Relaxed structures from a DFT study of the reaction CH3CH2I* → C2H5* + I* on Mo(110) precovered with 10.7 O per nm²

They can include metastable forms and reference structures, such as a clean host or a free molecule. Learned potentials proposed many of the starting structures, and made any amorphous part.

A slab (Mo64O12), relaxed in rev-vdW-DF2 with the first 32 atoms held:
76
Lattice="10.9074 0 0 -3.6358 10.2836 0 0 0 25" pbc="T T F"
Mo 0 0 6
Mo 2.727 0 6
Mo 5.454 0 6
Mo 8.181 0 6
Mo -0.909 2.571 6
Mo 1.818 2.571 6
Mo 4.545 2.571 6
Mo 7.272 2.571 6
Mo -1.818 5.142 6
Mo 0.909 5.142 6
Mo 3.636 5.142 6
Mo 6.363 5.142 6
Mo -2.727 7.713 6
Mo 0 7.713 6
Mo 2.727 7.713 6
Mo 5.454 7.713 6
Mo 0.909 1.285 8.226
Mo 3.636 1.285 8.226
Mo 6.363 1.285 8.226
Mo 9.089 1.285 8.226
Mo 0 3.856 8.226
Mo 2.727 3.856 8.226
Mo 5.454 3.856 8.226
Mo 8.181 3.856 8.226
Mo -0.909 6.427 8.226
Mo 1.818 6.427 8.226
Mo 4.545 6.427 8.226
Mo 7.272 6.427 8.226
Mo -1.818 8.998 8.226
Mo 0.909 8.998 8.226
Mo 3.636 8.998 8.226
Mo 6.363 8.998 8.226
Mo 5.394 0.001 10.434
Mo 2.694 0.003 10.488
Mo 10.879 -0.001 10.5
Mo -0.87 2.546 10.476
Mo 1.871 2.536 10.508
Mo 4.598 2.558 10.451
Mo 7.303 2.55 10.46
Mo -1.746 5.137 10.47
Mo 0.989 5.146 10.465
Mo 3.73 5.141 10.458
Mo 6.439 5.138 10.475
Mo -2.721 7.705 10.451
Mo 0.017 7.715 10.463
Mo 2.748 7.712 10.454
Mo 5.486 7.715 10.469
Mo 4.488 10.273 10.458
Mo 0.881 8.871 12.64
Mo 3.521 8.96 12.579
Mo 6.009 1.188 12.689
Mo 8.746 1.227 12.682
Mo 3.168 3.834 12.676
Mo 0.397 3.873 12.668
Mo 5.861 3.873 12.684
Mo 8.585 3.874 12.69
Mo 1.95 6.33 12.668
Mo -0.776 6.37 12.729
Mo 4.647 6.397 12.731
Mo 7.41 6.375 12.735
Mo -1.892 8.864 12.674
Mo 6.257 8.958 12.678
Mo 3.276 1.179 12.815
Mo 0.509 1.244 12.865
O -0.879 2.502 13.702
O 4.577 2.477 13.675
O 7.302 2.487 13.658
O 1.788 2.732 13.734
O 1.889 0.203 13.867
O 8.751 5.44 13.937
O 0.598 5.474 13.911
O 3.269 5.462 13.901
O 6.003 5.452 13.922
O -0.455 8.05 13.879
O 4.809 8.112 13.852
O 7.561 8.06 13.895
